At the r2SCAN meta-GGA level, M-YTaO₄ (remark: doubtful: it includes the strain energy of another functional's geometry) shows an energy relative to the P-4m2 structure of -232.7 meV/atom.
According to AM05, HfTiO₄ (space group Cmmm, #65) (remark: doubtful: it includes the strain energy of another functional's geometry) has an energy relative to the P-4m2 structure of -66.83 meV/atom.
At the GGA-PBEsol level, CdZnTe₂ (space group P3m1, #156) shows an energy relative to the P-4m2 structure of 11.97 meV/atom.
At the RPBE+D3 level, Cd₂SeTe (space group R3m, #160) (remark: doubtful: it includes the strain energy of another functional's geometry) shows an energy relative to the P-4m2 structure of 3.79 meV/atom.
At the MACE-MPA-0 (machine-learned potential) level, HfSnO₄ (space group P2₁/c, #14) shows an energy relative to the P-4m2 structure of -78.64 meV/atom.